Calculations on K2V2Br5F (Pmn21, No. 31) with r2SCAN yield a magnetic moment of 0.00 μ_B/atom.

Calculations on LuCo2InO6 (Pmc21, No. 26) with r2SCAN yield an atomic volume of 9.9 Å³ per atom.

With r2SCAN+U, we obtain for FeF4 (P42/mnm, No. 136) a magnetic moment of 0.00 μ_B/atom.

With r2SCAN, we obtain for KCdScTe3 (Cmcm, No. 63) a magnetic moment of 0.00 μ_B/atom.

Calculations on Tl2Se (P-3m1, No. 164) with HSE06 yield a theoretical bandgap of 0.06 eV.

With r2SCAN, we obtain for LiOsO3 (Pnnm, No. 58) a magnetic moment of 0.00 μ_B/atom.

Calculations on Tl6SeI4 (P4/mnc) with r2SCAN+rVV10 yield a theoretical direct gap E_g^dir of 1.67 eV. In the lab, Tl6SeI4 (P4/mnc) shows a band gap of 1.86 eV.

With r2SCAN, we obtain for TlYSe4 (P4/nbm, No. 125) a ΔE_f of -1.06 eV/atom.

With r2SCAN, we obtain for Zn7In11Sn7P25 (P1, No. 1) an atomic volume of 23.9 Å³ per atom.

With r2SCAN, we obtain for HoMgGa (P-62m) a ΔE_f of -0.57 eV/atom.

Calculations on calcite-type FeBO3 (R-3c, No. 167) with r2SCAN with spin-orbit coupling yield a weak ferromagnetic moment per magnetic atom of 0.074 Bohr magnetons and a canting angle of 0.89 degrees.

With r2SCAN+rVV10, we obtain for PbThF6 (P21/m) an atomic volume of 13.9 Å³ per atom.